| crystal | symmetry | system | theory | remark | result |
|---|---|---|---|---|---|
| rhombohedral SiGe<sub>4</sub> | R-3m | - | r2SCAN | - | E<sub>f</sub> 0.01 eV atom⁻¹ |
| cubic ZrRuCoAl | F-43m | cell parameters taken from ZrRuCoGa | PBEsol+SOC | - | net magnetization 0.00 Bohr magnetons per atom |
| tetragonal Sc<sub>5</sub>Al<sub>3</sub> | I4/mcm | - | r2SCAN | - | mass density 2.981 g/cm³; average distance from each atom to its closest neighbor 2.876 angstrom; a 11.23 angstrom; lattice constant c 5.404 angstrom; avg. 1NN shell distance (Sc site) 3.249 angstrom |
| rhombohedral GeSi<sub>7</sub> | R-3m | (0001) biaxial strain, ε = +1.6% | r2SCAN | - | a 4.982 angstrom; lattice constant c 24.68 angstrom; mass density 2.528 g/cm³; average distance from each atom to its closest neighbor 2.470 angstrom; shortest Si–X distance (X in the first shell) 2.457 angstrom; distance from silicon to the furthest atom in its first coordination sphere 2.563 angstrom |
| Nb3Pt5 | P4/mmm | - | PBEsol | - | incompressibility 255 GPa |
| cubic HfNi<sub>4</sub>Zn | F-43m | - | r2SCAN | - | mass density 10.66 g/cm³; average distance from each atom to its closest neighbor 2.488 angstrom; a 6.682 angstrom; average nearest-neighbor distance at the 6-coordinate Ni site 2.362 angstrom |
| WSnS2Se2 | P3m1 | - | rev-vdW-DF2 | - | average DOS within approximately ±0.2 eV of the Fermi level 0.258 states/eV per atom |
| tetragonal Pd<sub>3</sub>Ag<sub>2</sub> | P4/mmm | - | PBEsol | - | mean atomic volume 15.3 Å3/atom |
| tetragonal Mo<sub>4</sub>IrRhCo<sub>2</sub> | P4/mmm | - | HSE06 | - | computed band gap 0.00 eV |
| W5Rh | P4/mmm | - | HSEsol | without LO-TO splitting | highest-frequency Γ mode without LO–TO splitting 220 1/cm |
| zinc-blende MgTe | - | - | PBEsol | - | incompressibility 37 GPa |
| trigonal InBAs<sub>2</sub> | P3m1 | - | HSE06 | doubtful: it includes the strain energy of another functional's geometry | E<sub>f</sub> 0.18 eV atom⁻¹ |
| monoclinic Hf<sub>5</sub>Zr<sub>3</sub>N<sub>8</sub> | P2/m | (001) biaxial strain, ε = -2.25% | LAK | - | average DOS within approximately ±0.4 eV of the Fermi level 0.269 states/eV per atom |
| trigonal Ti<sub>2</sub>Si<sub>2</sub>WC<sub>5</sub> | P3m1 | - | PET-OMat-S (machine-learned potential) | - | C<sub>44</sub> 39.15 GPa; ν<sub>VRH</sub> 0.338; longitudinal wave velocity of the polycrystalline aggregate 7.010 km/s; shear sound speed (polycrystalline) 3.468 km/s; Debye temperature from elastic wave velocities 504.4 K |
| cubic Y<sub>2</sub>AuCu | Fm-3m | - | HSE06 | - | average DOS within approximately ±0.2 eV of the Fermi level 0.396 states/eV per atom; average Fermi velocity 6.230 10⁵ m/s |
| rhombohedral ZnAl<sub>2</sub>SnO<sub>6</sub> | R3 | ordered R3 structure with 46% unlike-atom pairs | r2SCAN | - | mean atomic volume 9.9 Å3/atom |
| Co2NiAl | Fm-3m | +1.6% uniaxial strain along [111], other dimensions held | SCAN | - | net magnetization 0.75 Bohr magnetons per atom |
| tetragonal Fe<sub>5</sub>Co<sub>3</sub>PtNi | P4mm | uniaxial [110] strain of -0.5% | PBEsol | - | a 2.680 angstrom; lattice constant c 15.91 angstrom; mass density 10.31 g/cm³; average distance from each atom to its closest neighbor 2.438 angstrom; shortest Pt–X distance (X in the first shell) 2.656 angstrom; distance from platinum to the furthest atom in its first coordination sphere 2.680 angstrom |
| tetragonal Ti<sub>2</sub>FeIr | P4/mmm | - | vdW-DF2 | - | average DOS within approximately ±0.2 eV of the Fermi level 0.715 states/eV per atom; average Fermi velocity 3.420 10⁵ m/s; DOS spin polarization near E<sub>F</sub> 37.65 %; largest single-site spin moment (m<sub>max</sub>) 0.981 μB |
| tetragonal K<sub>5</sub>PdAgO<sub>2</sub> | P4/mmm | uniaxially strained by +2% along [001], zero transverse strain | HSE06 | - | average distance from each atom to its closest neighbor 2.599 angstrom; shortest O–X distance (X in the first shell) 2.078 angstrom; distance from oxygen to the furthest atom in its first coordination sphere 2.078 angstrom |
| hexagonal PtZn<sub>2</sub>Ge | P6<sub>3</sub>/mmc | (0001) biaxial strain, ε = -1.5% | r2SCAN | - | strain perpendicular to the (0001) plane 0.708 % |
| orthorhombic Cd<sub>4</sub>Zn<sub>4</sub>Se<sub>7</sub>Te | Pmm2 | shear strain of +4.5% between the [001] and [100] directions | Stillinger-Weber (force field) | - | E<sub>strained</sub> − E<sub>unstrained</sub> 5.311 meV atom⁻¹; shear stress σ<sub>s</sub> 1.481 GPa |
| LaHfSbO6 | P312 | - | MS1 | - | effective mass of electrons 0.56 m0 |
| trigonal Fe<sub>2</sub>Pt<sub>7</sub> | P-31m | - | EAM (force field) | - | incompressibility 268 GPa |
| hexagonal LaHgPb | P6<sub>3</sub>mc | - | r2SCAN | - | mean atomic volume 29.2 Å3/atom |
| trigonal CoIn<sub>4</sub>Cu<sub>5</sub> | P3m1 | - | LAK | - | average DOS within approximately ±0.2 eV of the Fermi level 0.386 states/eV per atom; largest single-site spin moment (m<sub>max</sub>) 1.884 μB |
| rhombohedral OsF<sub>6</sub> | R-3 | - | vdW-DF2 | - | average DOS within approximately ±0.2 eV of the Fermi level 0.875 states/eV per atom; DOS spin polarization near E<sub>F</sub> 100 %; largest single-site spin moment (m<sub>max</sub>) 1.302 μB |
| hexagonal CaIn<sub>2</sub> | P6<sub>3</sub>/mmc | - | PET-OMat-S (machine-learned potential) | - | mean atomic volume 27.8 Å3/atom |
| rhombohedral CaSnC<sub>2</sub>O<sub>6</sub> | R-3 | - | LDA | - | hole eff. mass (directional harmonic avg.) 2.376 m0; G<sub>Hill</sub> 25.71 GPa; Young's modulus (Voigt–Reuss–Hill average) 70.21 GPa; C<sub>11</sub> 159.4 GPa; C<sub>12</sub> 80.17 GPa |
| monoclinic In<sub>4</sub>Bi<sub>3</sub>PS<sub>4</sub> | Cm | - | PET-OMAD-S (machine-learned potential) | - | lowest ω<sub>opt</sub>(Γ) (< 0 if imaginary) 37.33 1/cm |
| Pd2Pt2Ni3 | Cmmm | - | r²SCAN-L | - | net magnetization 0.46 Bohr magnetons per atom |
| tetragonal Rb<sub>5</sub>AgO<sub>2</sub>Te | P4/mmm | - | r2SCAN | - | G<sub>Hill</sub> 9.66 GPa; Young's modulus (Voigt–Reuss–Hill average) 25.23 GPa; C<sub>11</sub> 39.16 GPa; C<sub>12</sub> 8.57 GPa; C<sub>13</sub> 13.84 GPa |